According to r²SCAN ΔSCF on r²SCAN+rVV10 geometries, a Cl atom (in AlCl2; bonded to Al, and to Hf of the surface) of reacted AlCl3 (split into AlCl2 (on Hf and O) and Cl (on Hf)) on bare monoclinic-phase HfO$_2$ (001) substrate (θ = 0.95 nm⁻²) (remark: not checked against measurements; the surface is metastable, as it has a lower form; other products may be lower) has a core-level Cl 2p3/2 binding-energy shift (relative to Cl bonded to Al in gaseous AlCl3) of -2.02 eV, an initial-state part of the Cl 2p3/2 shift (relative to Cl bonded to Al in gaseous AlCl3) of -0.51 eV and a final-state (screening) part of the Cl 2p3/2 shift (relative to Cl bonded to Al in gaseous AlCl3) of -1.51 eV.